Simulation summary

(101)-oriented SrCa$_{2}$Au$_{3}$ surface (No. 123), thickness t = 13.8 Å
functional: HSE06
calculated bandgap: 0.00 eV

Mg5Rh6Bi, (010) film, about 13 Å thick ({110} on the underlying cubic axes), with Zn for the outermost Mg
functional: HSEsol
calculated bandgap: 0.00 eV

cobaltic chloride (No. 148), isolated sheet, 2 monolayers
functional: HSE12s
calculated bandgap: 3.76 eV

(11$\bar{2}$0)-oriented Sr$_{2}$TeBr$_{2}$ surface (No. 164), thickness t = 7.1 Å
functional: HSE12
calculated bandgap: 3.31 eV

CdZn2STe2 (P3m1), (11-20) surface, 4.2 Å film
functional: r²SCAN
calculated bandgap: 2.68 eV

caesium bromide, (10$\bar{1}$0) surface slab, thickness: approx. 13 Å
functional: HSEsol
calculated bandgap: 4.83 eV

HfSc5Ru8In2 (P2/m)
functional: HSE06
calculated bandgap: 0.00 eV

TaW2Mo4 (Cm), (010) surface, 7.9 Å film
functional: HSE06
calculated bandgap: 0.00 eV

Hf$_{11}$TiN$_{16}$ (No. 6)
functional: evGW@r2SCAN
calculated bandgap: 1.79 eV

Te$_{2}$O$_{3}$Cl$_{2}$ (No. 2)
functional: rev-vdW-DF2
calculated bandgap: 2.35 eV

(110)-oriented Au$_{3}$Ag$_{2}$Sn$_{2}$ surface (No. 12), thickness t = 7.6 Å
functional: TASK
calculated bandgap: 0.00 eV

Pd$_{2}$Pt$_{6}$In (No. 44)
functional: vdW-DF-C09
calculated bandgap: 0.00 eV

ZrGeSSe$_{3}$ (No. 36)
functional: r²SCAN
calculated bandgap: 0.98 eV

Si2GeO6 (C2)
functional: DD-r2SCANH
calculated bandgap: 9.18 eV

MgLi$_{2}$SiSeS$_{3}$ (No. 8)
functional: RS-DDH
calculated bandgap: 4.47 eV

(10$\bar{1}$0)-oriented Mg$_{3}$Y$_{3}$RhPd$_{2}$ surface (No. 189), thickness t = 12.6 Å
functional: optPBE-vdW
calculated bandgap: 0.00 eV

Ba$_{5}$Mg (No. 123)
functional: HISS
calculated bandgap: 0.00 eV

Ta4Rh5In (P4/mmm), (110) surface, 8.1 Å film
functional: HSE06
calculated bandgap: 0.00 eV

molybdenum(IV) selenide (No. 205)
functional: PBEsol+DMFT
calculated bandgap: 0.00 eV
measured: MoSe2 (2H, P63/mmc): band gap = 1.1 eV (indirect)

ZrMoO4 (I41/amd)
functional: HISS
calculated bandgap: 4.10 eV

GaAl2PSb2 (Cm)
functional: LDA
calculated bandgap: 0.71 eV

BaO (P63/mmc), (10-10) surface, 11.7 Å film
functional: HSEsol
calculated bandgap: 2.67 eV
measured: bulk BaO (NaCl structure, Fm-3m): band gap = 3.98 eV (2 K, direct, at X)

RbInSbH (No. 160)
functional: PBEsol0
calculated bandgap: 1.93 eV

Ga$_{2}$Al$_{2}$Te$_{5}$Se (No. 1)
functional: GW (G0W0 from HSE06)
calculated bandgap: 1.87 eV

(100)-oriented Fr$_{4}$OCl$_{2}$ surface (No. 139), thickness t = 8.7 Å
functional: HISS
calculated bandgap: 1.50 eV

Ca$_{6}$Pd$_{5}$Ag, (010) surface slab, roughly 15 Å in thickness, a {110} face of the cubic parent, outermost calcium substituted with strontium
functional: PBEsol
calculated bandgap: 0.00 eV

dicobalt germanide (No. 62)
functional: HISS
calculated bandgap: 0.00 eV
measured: Co2Ge (hexagonal, P63/mmc): band gap = 0 eV (metallic, no gap)

Cd$_{2}$GeSe$_{4}$ (No. 121)
functional: HSE06
calculated bandgap: 2.27 eV

(11$\bar{2}$0)-oriented BaRh$_{2}$Zn surface (No. 160), thickness t = 8.7 Å
functional: r²SCAN
calculated bandgap: 0.00 eV

Pt4CuAl3 (Fmmm)
functional: SG4
calculated bandgap: 0.00 eV

(010)-oriented HfSn$_{2}$GeO$_{8}$ surface (No. 71), thickness t = 10.0 Å
functional: HSE06
calculated bandgap: 2.50 eV

(010)-oriented CdHgZnSe$_{3}$ surface (No. 8), thickness t = 10.5 Å
functional: HSE06
calculated bandgap: 1.82 eV